{"compound": "VNb3C2P2", "space_group": "P3m1, no. 156", "method": "r2SCAN", "min. optical phonon freq. at Γ (imag. as negative) [1/cm]": 129.7}